Crystal  System  Functional  Remark  per-cell infrared absorption intensity for light polarized normal to the surface [km/mol]
α-cristobalite SiO2(101) with 4.9 single silanols per nm²  band of the symmetric C-H stretch of CH3 bonded to O (3 modes per cell) at the reacting site before the step O-Hf(OMe)3* + H2O → O-Hf(OH)(OMe)2* + MeOH (earlier: Hf(OMe)4 monomer binds at O-H and loses OMe as MeOH), 1.6 nm² cell  DFT-PBEsol  not checked against measurements  92